{"formula": "methylated amorphous SiO2 (a model of SiOCH), with 2.8 Si-CH3 and 1.4 OH per nm²", "case": "reaction O-H* + Ru(chd)(CO)3 → O-Ru(CO)3(chd·H)* (Ru(chd)(CO)3 = tricarbonyl(1,3-cyclohexadiene)ruthenium) at a full inhibitor layer of bis(dimethylamino)dimethylsilane (bound by SiMe2(NMe2)2 + H* → SiC4H12N* + C2H7N; 0.7 per nm²), 1.45 nm² cell", "xc": "optB88-vdW//r2SCAN+rVV10", "remark": "not checked against measurements; from a constrained structure, not a true saddle; one patch of a glass that a learned potential made; the slab may have a lower form", "transition-state energy (relative to the separated reactants) [eV]": 2.50, "activation barrier (from the adsorbed state) [eV]": 3.33, "shift of the transition-state energy by the inhibitor (inhibited less uninhibited surface, each at its best site) [eV]": 2.13}